Calculated properties

amorphous InGaZnO4, O atom (bonded to 1 In, 1 Ga and 2 Zn; 3.08 Å from the defect) at interstitial H (charge -1; as H on metal; nearest metals Zn at 1.7 Å, Zn at 1.8 Å, Ga at 3.0 Å, Ga at 3.0 Å and Zn at 3.2 Å) by HSE06 on r²SCAN geometries (remark: such values missed their lab check; a learned potential made the glass; usually not the lowest form at this charge; the sign means little, as η is near 1) => ¹⁷O QCC (C_Q) -2.95 MHz